DFT results

Ta<sub>2</sub>O<sub>5</sub> (No. 65), (010)-oriented surface, slab thickness = 19.5 Å / PBEsol / mean NN distance: 1.930 Å / z<sub>max</sub> − z<sub>min</sub> of the slab's atomic positions: 17.52 Å / min. internuclear distance: 1.880 Å
orthorhombic BaCl<sub>2</sub>, (001)-oriented surface, slab thickness = 14.0 Å / r2SCAN / electron affinity χ: 1.17 eV
SnGeBi4Se8 (Cm) / r²SCAN+D3(BJ) / unit cell dimension a: 26.98 Å / unit cell dimension b: 4.107 Å / c lattice constant: 7.111 Å / crystal density: 7.019 g/cm3 / mean NN distance: 2.819 Å / β (conventional cell): 95.01 deg
Al<sub>4</sub>CuPt (No. 166), (11-20)-oriented surface, slab thickness = 4.1 Å / optB88-vdW / mean density of states in a window of roughly ±0.2 eV centred on E<sub>F</sub>: 0.575 states/eV per atom
CuNb (No. 194), (11-20)-oriented surface, slab thickness = 8.0 Å / PBEsol / vacuum work function: 4.74 eV
Janus PtSSe (P3m1), sheet, 4 layers / PBE+D3(BJ) (remark: doubtful) / mean density of states in a window of roughly ±0.2 eV centred on E<sub>F</sub>: 0.160 states/eV per atom
Li9Bi2Sb (Immm) / PBE (remark: doubtful) / CBM effective mass: 0.33 m_e
SnSc<sub>4</sub>O<sub>8</sub> (No. 12) / LDA / theoretical widest gap in the density of states around E<sub>F</sub>: 3.366 eV / theoretical occupied-unoccupied gap: 3.366 eV
AlScY<sub>2</sub>N<sub>4</sub> (No. 8) / r2SCAN / CBM effective mass: 0.39 m_e
Mo<sub>2</sub>W<sub>3</sub> (No. 12), (100)-oriented surface, slab thickness = 3.5 Å / PBEsol / mean NN distance: 2.468 Å / z<sub>max</sub> − z<sub>min</sub> of the slab's atomic positions: 2.110 Å / min. internuclear distance: 2.418 Å
V2AlC MAX phase (P63/mmc), (10-10) surface, 5.0 Å film / PBE / surface energy per unit area: 2.76 J/m^2
Mg<sub>4</sub>Ge<sub>4</sub>SN<sub>7</sub> (No. 1), distant dopant pair / PBEsol / unit cell dimension a: 7.767 Å / unit cell dimension b: 7.817 Å / c lattice constant: 8.614 Å / shortest S···S pair distance d<sub>min</sub>: 5.279 Å